{"compound": "orthorhombic C₆H₅F₃N₂OS", "space_group": "Pnma, orthorhombic", "method": "r²SCAN+rVV10", "energy of formation [eV per atom]": -0.6}
{"compound": "triclinic W₄MgSr₆O₁₈", "space_group": "P1, triclinic", "method": "r²SCAN+U", "energy of formation [eV per atom]": -2.8}
{"compound": "triclinic FeMg₁₀O₁₁", "space_group": "P1̄, triclinic", "method": "r²SCAN+U", "energy of formation [eV per atom]": -2.9}
{"compound": "C20H10La2O18", "space_group": "P-1", "method": "r²SCAN+rVV10", "energy of formation [eV per atom]": -1.0}
{"compound": "monoclinic Am₂O₆S", "space_group": "C2/c, monoclinic", "method": "r²SCAN", "energy of formation [eV per atom]": -2.6}
{"compound": "triclinic Y₂W₂O₁₃Te₂", "space_group": "P1̄, triclinic", "method": "r²SCAN", "energy of formation [eV per atom]": -2.4}
{"compound": "Sr3Ga10GeO20", "space_group": "C2/m", "method": "r²SCAN", "energy of formation [eV per atom]": -2.3}
{"compound": "monoclinic DyTb₂Tl₃Te₆", "space_group": "C2/m, monoclinic", "method": "r²SCAN+rVV10", "energy of formation [eV per atom]": -1.2}